Simulation summary

We ran BEEF-vdW on Tl₂Ga₂SSe₃ [R3m, rhombohedral] and found that its computed band gap Eg is 0.19 eV.
We ran DFT-HSE06 on BaAg₂SiS₂Te₂ [C2, monoclinic] and found that its computed band gap Eg is 1.72 eV.
We ran rev-vdW-DF2 on Ba3InO [Pm-3m] (+1% biaxial strain in the (001) plane) and found that its computed band gap Eg is 0.00 eV.
When infinite-layer CaCuO₂ ([100] axis strained uniaxially by -1%) is calculated with MS-PBEl, the computed band gap Eg is 0.00 eV. In the lab, unstrained CaCuO2 (P4/mmm) shows a band gap of 1.5 eV.